Calculations on removal of a neutral NH₂ fragment from B(NH₂)₃⁺ in vacuum to leave B(NH₂)₂⁺ with ωB97M-V//ωB97X-D3(BJ) (remark: not checked against measurements) yield a dissociation energy D_0 of 2.09 eV. Calculations on an inhibitor layer of benzenethiol (bound by PhSH → C6H5S* + ½ H2) on bare Cu(111) (1.48 nm² cell) with optB88-vdW//r2SCAN+rVV10 (remark: r2SCAN+rVV10 missed its lab check on layers' densities and losses; the full layer is bonded otherwise than a lone molecule) yield a saturation coverage θ_sat (filled until no sites remain or further molecules gain over 1.2 eV less than the first) of 5.4 molecules per nm².